First-principles data

[DFT-PBEsol] In2GaPAs2 (space group P-4m2), -1% biaxial strain in the (001) plane (remark: doubtful: the gap is so narrow that the bands may be crossed or inverted): calculated Eg (direct) = 0.057 eV
[HSE06@PBE] tetragonal GeO₃Zr (space group I4/m, tetragonal), at 0.5 GPa: calculated Eg (direct) = 3.186 eV
[HSE06@PBE] hexagonal Ga₂SSe (space group P6₃mc, hexagonal), -1% uniaxial strain along [1-100]: calculated Eg (direct) = 2.086 eV
[DFT-PBEsol] CdInAlO4 (space group R3m), +1% uniaxial strain along [11-20]: calculated Eg (direct) = 1.085 eV
[HSE06@PBE] tungsten sulfoselenide, isolated sheet, +1.5% uniaxial strain along a shortest lattice vector: calculated Eg (direct) = 2.086 eV
[LAK] trigonal Sr₃ZrSn₂O₉ (strontium zirconium tin oxide) (space group P3̄m1, trigonal): calculated Eg (direct) = 4.138 eV
[HSE06@PBE] AgBiSeTe (space group R3m), +2.4% biaxial strain in the (11-20) plane: calculated Eg (direct) = 1.461 eV
[DFT-HSE06] tetragonal LaYGa₂O₆ (lanthanum yttrium gallium oxide) (space group I4̄2m, tetragonal): calculated Eg (direct) = 5.126 eV